First-principles data

CuSbS3 (space group R-3), (0001) surface, ending in 3 S over Cu by r²SCAN+rVV10 → surface energy 0.18 J/m2
(021) Ca₂PN₃ surface (space group Cmce, #64), Ca-terminated, with N, Ca (out of CaN), N (out of CaN), P, N and Ca beneath, from the bulk band edges by DFT (r2SCAN) → ionization energy 2.64 eV
Ba₆SrZrB₆O₁₈ (space group R3̄, #148), Nb_Zr by r²SCAN with HSE06 band edges (remark: further charges may be stable) → transition level above valence band (0/-1) 4.17 eV, transition level below conduction band (0/-1) 1.71 eV
Lu(SeO3)F (space group P21/m), F on O's site, site 2e at 0.08 0.25 0.47 by DD-RSH-CAM → transition level above valence band (+1/0) 3.54 eV, transition level below conduction band (+1/0) 3.94 eV, transition level above valence band (0/-1) 4.67 eV, transition level below conduction band (0/-1) 2.81 eV
thorium nitride iodide (space group P4/nmm, #129), S_N, in the growth environment that most promotes this defect by r²SCAN+rVV10 with HSE06 band edges → formation energy with Fermi level in mid gap 0.92 eV
(101̄0) Ta₃NiS₆ surface (space group P6₃22, #182), terminated by a half layer of Ta₂S₄, with NiTa₂S₄ beneath by DFT (r2SCAN) → work function 4.53 eV
molybdenite (molybdenum disulfide) (space group P6₃/mmc, #194), Bi_S by r²SCAN+rVV10 with HSE06 band edges → zero phonon line (electron capture at charge 0) 1.15 eV, relaxation energy (electron capture at charge 0) 0.07 eV, emission peak if radiative (electron capture at charge 0) 1.08 eV, emission width at 300 K (electron capture at charge 0) 0.14 eV
InCdSbTe (space group R3m, #160), self-trapped electron by r²SCAN+rVV10 (remark: no self-trapped carrier was found) → trapping energy 0.00 eV